First-principles data

1. SnPb₂S₃(010) surface (space group Pmmn, #59), thickness t = 6.2 Å: HSE06 hybrid DFT mean distance to the nearest neighbour 2.606 Å, distance between the film's outermost nuclei 3.983 Å, shortest distance between two atoms 2.494 Å
2. ZrCuSn (space group Pnma), (010) surface, 6.5 Å film: r2SCAN meta-GGA mean distance to the nearest neighbour 2.678 Å, distance between the film's outermost nuclei 4.765 Å, shortest distance between two atoms 2.589 Å
3. Al₃CuPt(11-20) surface (space group P3m1, #156), thickness t = 8.4 Å: r2SCAN meta-GGA mean distance to the nearest neighbour 2.480 Å, distance between the film's outermost nuclei 6.454 Å, shortest distance between two atoms 2.443 Å
4. VNbC(010) surface (space group Pnma, #62), thickness t = 8.9 Å: r2SCAN meta-GGA mean distance to the nearest neighbour 2.039 Å, distance between the film's outermost nuclei 7.442 Å, shortest distance between two atoms 1.965 Å